Crystal & Symmetry & Case & experimental value & Method & Result \\
\hline
8H-SiC & P6₃mc, no. 186 & - & band gap = 2.86 eV (8H, indirect, exciton gap) & HSEsol & calculated energy band gap 2.6 eV \\
népouite (Ni₃Si₂O₅(OH)₄) & P31m, no. 157 & - & - & DFT-r2SCAN & K_0 72 GPa \\
Cu2ZnGeTe2S2 & P1 & no spin & - & r²SCAN+rVV10 & ρ 5.46 g/cm³; atomization energy per atom 3.50 eV/atom \\
Ag3AsSe4 & I-42m & - & - & DFT-HSE06 & calculated direct band gap 0.62 eV; calculated E_g (with SOC) 0.53 eV \\